Calculated properties

| Compound | Case | Theory | Remark | Result |
|---|---|---|---|---|
| helium–zinc neutral-atom pair in isolation | lowest state found, head-on (180° c.m. scattering), c.m. energies | scalar-relativistic PBE0 | not checked against measurements | distance of closest approach (at 1000 eV) 0.2253 Å; distance of closest approach (at 3000 eV) 0.126 Å |
| isolated neutral Nb–Nb atom pair | lowest state found, head-on (180° c.m. scattering), c.m. energies | scalar-relativistic MP2 | not checked against measurements; far from CCSD(T), as second order isn't enough | distance of closest approach (at 1 eV) 1.554 Å; distance of closest approach (at 3 eV) 1.526 Å; distance of closest approach (at 10 eV) 1.450 Å; distance of closest approach (at 30 eV) 1.318 Å |
| ruthenium–rhenium neutral-atom pair in isolation | lowest state found, head-on (180° c.m. scattering), c.m. energies | scalar-relativistic MP2 | not checked against measurements; lacks spin-orbit coupling, which matters here; far from CCSD(T), as second order isn't enough | distance of closest approach (at 10 eV) 1.512 Å |
| hydrogen–iron neutral-atom pair in isolation | lowest state found, head-on (180° c.m. scattering), c.m. energies | scalar-relativistic MP2 | not checked against measurements; less sure, as one determinant describes the pair poorly | distance of closest approach (at 1 eV) 1.075 Å |
| an isolated pair of neutral S and Cr atoms | lowest electronic state found, head-on collision, by centre-of-mass energy | scalar-relativistic Hartree-Fock | not checked against measurements | distance of closest approach (at 1 eV) 1.813 Å; distance of closest approach (at 3 eV) 1.686 Å; distance of closest approach (at 10 eV) 1.469 Å; distance of closest approach (at 30 eV) 1.202 Å; distance of closest approach (at 100 eV) 0.919 Å; distance of closest approach (at 300 eV) 0.697 Å |
| iron–nickel neutral-atom pair in isolation | lowest state found, head-on (180° c.m. scattering), c.m. energies | scalar-relativistic CCSD(T) | not checked against measurements | distance of closest approach (at 10 eV) 1.369 Å; distance of closest approach (at 30 eV) 1.158 Å; distance of closest approach (at 100 eV) 0.923 Å; distance of closest approach (at 300 eV) 0.715 Å; distance of closest approach (at 3000 eV) 0.3695 Å |
| an isolated pair of neutral P and As atoms | lowest electronic state found, head-on collision, by centre-of-mass energy | scalar-relativistic r2SCAN | not checked against measurements | distance of closest approach (at 1 eV) 1.576 Å; distance of closest approach (at 3 eV) 1.526 Å; distance of closest approach (at 10 eV) 1.406 Å; distance of closest approach (at 30 eV) 1.221 Å; distance of closest approach (at 100 eV) 0.949 Å; distance of closest approach (at 300 eV) 0.712 Å |
| molybdenum–lanthanum neutral-atom pair in isolation | lowest state found, head-on (180° c.m. scattering), c.m. energies | scalar-relativistic MP2 | not checked against measurements | distance of closest approach (at 30 eV) 1.449 Å; distance of closest approach (at 100 eV) 1.208 Å; distance of closest approach (at 1000 eV) 0.712 Å; distance of closest approach (at 3000 eV) 0.514 Å |
| nitrogen–ruthenium neutral-atom pair in isolation | lowest state found, head-on (180° c.m. scattering), c.m. energies | scalar-relativistic r2SCAN | not checked against measurements | distance of closest approach (at 1 eV) 1.245 Å; distance of closest approach (at 3 eV) 1.209 Å; distance of closest approach (at 10 eV) 1.120 Å; distance of closest approach (at 30 eV) 0.987 Å; distance of closest approach (at 100 eV) 0.804 Å; distance of closest approach (at 300 eV) 0.627 Å |
| an isolated pair of neutral Ag and Sn atoms | lowest electronic state found, head-on collision, by centre-of-mass energy | scalar-relativistic Hartree-Fock | not checked against measurements | distance of closest approach (at 1000 eV) 0.718 Å; distance of closest approach (at 3000 eV) 0.519 Å |
| technetium–gold neutral-atom pair in isolation | lowest state found, head-on (180° c.m. scattering), c.m. energies | scalar-relativistic CCSD(T) | not checked against measurements | distance of closest approach (at 1 eV) 2.012 Å; distance of closest approach (at 3 eV) 1.914 Å; distance of closest approach (at 10 eV) 1.721 Å; distance of closest approach (at 30 eV) 1.482 Å; distance of closest approach (at 100 eV) 1.207 Å |
| bromine–gold neutral-atom pair in isolation | lowest state found, head-on (180° c.m. scattering), c.m. energies | scalar-relativistic Hartree-Fock | not checked against measurements | distance of closest approach (at 1000 eV) 0.700 Å; distance of closest approach (at 3000 eV) 0.513 Å |
| fluorine–zirconium neutral-atom pair in isolation | lowest state found, head-on (180° c.m. scattering), c.m. energies | scalar-relativistic MP2 | not checked against measurements | distance of closest approach (at 1 eV) 1.372 Å; distance of closest approach (at 3 eV) 1.334 Å; distance of closest approach (at 10 eV) 1.235 Å; distance of closest approach (at 30 eV) 1.075 Å; distance of closest approach (at 100 eV) 0.855 Å; distance of closest approach (at 300 eV) 0.660 Å |
| potassium–chromium neutral-atom pair in isolation | lowest state found, head-on (180° c.m. scattering), c.m. energies | scalar-relativistic MP2 | not checked against measurements | distance of closest approach (at 10 eV) 1.534 Å; distance of closest approach (at 30 eV) 1.229 Å; distance of closest approach (at 100 eV) 0.928 Å; distance of closest approach (at 300 eV) 0.703 Å; distance of closest approach (at 1000 eV) 0.4836 Å; distance of closest approach (at 3000 eV) 0.3231 Å |
| calcium–tellurium neutral-atom pair in isolation | lowest state found, head-on (180° c.m. scattering), c.m. energies | scalar-relativistic LDA | not checked against measurements | distance of closest approach (at 1 eV) 1.981 Å; distance of closest approach (at 3 eV) 1.898 Å; distance of closest approach (at 10 eV) 1.712 Å; distance of closest approach (at 30 eV) 1.452 Å; distance of closest approach (at 100 eV) 1.145 Å; distance of closest approach (at 300 eV) 0.859 Å |
| an isolated pair of neutral Zn and Ir atoms | lowest electronic state found, head-on collision, by centre-of-mass energy | scalar-relativistic ωB97M-V | not checked against measurements | distance of closest approach (at 300 eV) 0.881 Å; distance of closest approach (at 1000 eV) 0.661 Å; distance of closest approach (at 3000 eV) 0.4873 Å |
| an isolated pair of neutral Ca and Ir atoms | lowest electronic state found, head-on collision, by centre-of-mass energy | scalar-relativistic MP2 | not checked against measurements; lacks spin-orbit coupling, which matters here; far from CCSD(T), as second order isn't enough | distance of closest approach (at 1 eV) 1.689 Å; distance of closest approach (at 3 eV) 1.619 Å; distance of closest approach (at 10 eV) 1.481 Å |
| technetium–cesium neutral-atom pair in isolation | lowest state found, head-on (180° c.m. scattering), c.m. energies | scalar-relativistic r2SCAN | not checked against measurements | distance of closest approach (at 300 eV) 0.978 Å; distance of closest approach (at 1000 eV) 0.716 Å; distance of closest approach (at 3000 eV) 0.515 Å |
| titanium–palladium neutral-atom pair in isolation | lowest state found, head-on (180° c.m. scattering), c.m. energies | scalar-relativistic r2SCAN | not checked against measurements; r2SCAN's free Ti atom has a configuration that isn't the lowest in CCSD(T) | distance of closest approach (at 1 eV) 1.658 Å; distance of closest approach (at 3 eV) 1.586 Å; distance of closest approach (at 10 eV) 1.443 Å; distance of closest approach (at 30 eV) 1.260 Å; distance of closest approach (at 100 eV) 1.022 Å; distance of closest approach (at 300 eV) 0.806 Å |
| phosphorus–lead neutral-atom pair in isolation | lowest state found, head-on (180° c.m. scattering), c.m. energies | scalar-relativistic ωB97M-V | not checked against measurements | distance of closest approach (at 300 eV) 0.846 Å; distance of closest approach (at 1000 eV) 0.603 Å; distance of closest approach (at 3000 eV) 0.4201 Å |
| beryllium–chromium neutral-atom pair in isolation | lowest state found, head-on (180° c.m. scattering), c.m. energies | scalar-relativistic ωB97M-V | not checked against measurements | distance of closest approach (at 1 eV) 1.768 Å; distance of closest approach (at 3 eV) 1.548 Å; distance of closest approach (at 10 eV) 1.169 Å; distance of closest approach (at 30 eV) 0.898 Å; distance of closest approach (at 100 eV) 0.668 Å; distance of closest approach (at 300 eV) 0.4618 Å |
| yttrium–lead neutral-atom pair in isolation | lowest state found, head-on (180° c.m. scattering), c.m. energies | scalar-relativistic r2SCAN | not checked against measurements | distance of closest approach (at 300 eV) 0.990 Å; distance of closest approach (at 1000 eV) 0.737 Å; distance of closest approach (at 3000 eV) 0.535 Å |
| barium–thallium neutral-atom pair in isolation | lowest state found, head-on (180° c.m. scattering), c.m. energies | scalar-relativistic ωB97M-V | not checked against measurements; lacks spin-orbit coupling, which matters here | distance of closest approach (at 1 eV) 2.568 Å; distance of closest approach (at 3 eV) 2.326 Å; distance of closest approach (at 10 eV) 1.983 Å; distance of closest approach (at 30 eV) 1.660 Å; distance of closest approach (at 100 eV) 1.324 Å |
| iron–iridium neutral-atom pair in isolation | lowest state found, head-on (180° c.m. scattering), c.m. energies | scalar-relativistic PBE0 | not checked against measurements; lacks spin-orbit coupling, which matters here | distance of closest approach (at 1 eV) 1.704 Å; distance of closest approach (at 3 eV) 1.632 Å; distance of closest approach (at 10 eV) 1.479 Å; distance of closest approach (at 30 eV) 1.283 Å; distance of closest approach (at 100 eV) 1.061 Å |
| an isolated pair of neutral Fe and Hf atoms | lowest electronic state found, head-on collision, by centre-of-mass energy | scalar-relativistic CCSD(T) | not checked against measurements | distance of closest approach (at 300 eV) 0.834 Å |
| carbon–hafnium neutral-atom pair in isolation | lowest state found, head-on (180° c.m. scattering), c.m. energies | scalar-relativistic Hartree-Fock | not checked against measurements; lacks spin-orbit coupling, which matters here | distance of closest approach (at 1 eV) 1.491 Å; distance of closest approach (at 3 eV) 1.412 Å; distance of closest approach (at 10 eV) 1.254 Å; distance of closest approach (at 30 eV) 1.062 Å; distance of closest approach (at 100 eV) 0.838 Å |
| neon–iridium neutral-atom pair in isolation | lowest state found, head-on (180° c.m. scattering), c.m. energies | scalar-relativistic LDA | not checked against measurements | distance of closest approach (at 300 eV) 0.730 Å; distance of closest approach (at 1000 eV) 0.520 Å; distance of closest approach (at 3000 eV) 0.356 Å |
| potassium–iridium neutral-atom pair in isolation | lowest state found, head-on (180° c.m. scattering), c.m. energies | scalar-relativistic PBE0 | not checked against measurements | distance of closest approach (at 300 eV) 0.845 Å; distance of closest approach (at 1000 eV) 0.617 Å; distance of closest approach (at 3000 eV) 0.4362 Å |
| sulfur–zinc neutral-atom pair in isolation | lowest state found, head-on (180° c.m. scattering), c.m. energies | scalar-relativistic ωB97M-V | not checked against measurements | distance of closest approach (at 1000 eV) 0.4881 Å; distance of closest approach (at 3000 eV) 0.3251 Å |
| carbon–ruthenium neutral-atom pair in isolation | lowest state found, head-on (180° c.m. scattering), c.m. energies | scalar-relativistic MP2 | not checked against measurements | distance of closest approach (at 3000 eV) 0.2599 Å |
| lanthanum–platinum neutral-atom pair in isolation | lowest state found, head-on (180° c.m. scattering), c.m. energies | scalar-relativistic r2SCAN | not checked against measurements | distance of closest approach (at 300 eV) 1.019 Å; distance of closest approach (at 1000 eV) 0.773 Å; distance of closest approach (at 3000 eV) 0.572 Å |
| an isolated pair of neutral B and O atoms | lowest electronic state found, head-on collision, by centre-of-mass energy | scalar-relativistic r2SCAN | not checked against measurements | distance of closest approach (at 1000 eV) 0.1994 Å; distance of closest approach (at 3000 eV) 0.1053 Å |